Compound, Space group, Case, Method, Remark, Result
Pd3Pt2NiSi3, "Pm, no. 6", -, DFT (PBEsol), -, DOS within ~0.2 eV of EF 0.212 states/eV per atom
Sn3Si5, "Cm, no. 8", uniaxial strain ε = -3.6% along [100], DFT-LDA, -, "total energy per atom referenced to zero strain 12.66 meV per atom; σ (uniaxial, tension positive) -4.543 GPa"
Bi2RuAlO6, "P4/mmm, no. 123", -, vdW-DF-cx, -, formation energy from the elements -1.66 eV/atom
Li8HfO6, R-3, -, WC, -, theoretical lowest direct band-gap energy E_dir 5.415 eV
InGaTe3, "P6_3/mmc, no. 194", -, r2SCAN meta-GGA, -, average volume per atom 32.2 A^3/atom
ScTiCu2, "P4/mmm, no. 123", -1.2% equibiaxial strain in (001), DFT (PBEsol), -, (001) out-of-plane strain 1.347 %
MnCoAgGe, F-43m, -, PET-OMat-S (machine-learned potential), without LO-TO splitting, top zone-centre optical mode 202 cm^-1
Ba2TaZrO6, "P4/mmm, no. 123", pressure: 2.5 GPa, PBE+rVV10L, -, DOS within ~0.2 eV of EF 0.191 states/eV per atom
Ga2NP, R3m, -2.4% uniaxial strain along [0001], MACE-MPA-0 (machine-learned potential), -, "total energy per atom referenced to zero strain 3.448 meV per atom; σ (uniaxial, tension positive) -2.827 GPa"
Hf2Li, "I4/mmm, no. 139", -, DFT-LDA, -, average volume per atom 19.5 A^3/atom
Ti2ZrS5Se, "P3m1, no. 156", -, PBE+D3(BJ), -, average volume per atom 19.7 A^3/atom
Sn7Ge, "P-43m, no. 215", "(110) biaxial strain, ε∥ = +1.5%, ε⊥ = 0", PET-OMAD-S (machine-learned potential), -, total energy per atom referenced to zero strain 4.155 meV per atom; mean biaxial stress (tension positive) 1.324 GPa